amorphous InGaZnO4 (cooled at 3 K/ps), In atom (bonded to 6 O; 3.42 Å from the defect) at an O vacancy (charge 0; the missing O was bonded to 1 In, 1 Ga and 1 Zn; nearest metals Ga at 1.5 Å, Zn at 1.8 Å, In at 1.8 Å, In at 3.4 Å and Zn at 3.4 Å)
functional: HSE06 on r²SCAN geometries
remark: such values missed their lab check, which had only other elements; a learned potential made the glass
C_Q (e²qQ/h) of ¹¹⁵In: 360 MHz

amorphous In-Ga-Zn-O (In:Ga:Zn = 10:1:1), In atom (bonded to 6 O; 2.82 Å from the defect) at interstitial H (charge -1; as H on metal; nearest metals In at 1.8 Å, In at 2.1 Å, In at 2.8 Å, In at 2.8 Å and In at 2.8 Å)
functional: r2SCAN meta-GGA
remark: such values missed their lab check, which had only other elements; a learned potential made the glass; usually not the lowest form at this charge
C_Q (e²qQ/h) of ¹¹⁵In: 127 MHz
electric field gradient asymmetry parameter: 0.48